Simulation summary

[revTPSS] Al₂Au₂HfZr in #189 (remark: doubtful: it includes the strain energy of another functional's geometry): E_f = -0.60 eV/atom
[DFT (PBEsol)] CrLa₂O₄ in #139: E_f = -2.84 eV/atom